Calculated properties

[rev-vdW-DF2] α-cristobalite SiO2(101) with 4.9 single silanols per nm², band of the bend of OH bonded to Hf and Si (mixed with the Si-O stretch of OH bonded to Si; one mode per cell) at the reacting site before the step O-Hf(OMe)3* + H2S → O-Hf(OMe)2(SH)* + MeOH (earlier: Hf(OMe)4 monomer binds at O-H and loses OMe as MeOH), 1.6 nm² cell (remark: not checked against measurements): out-of-plane IR intensity per cell = 62 km/mol